ZnInF6 (space group #148), +2.4% axial strain in the [0001] direction / MGGAC / electronic density of states near the Fermi level (within about 0.2 eV): 1.004 states/eV per atom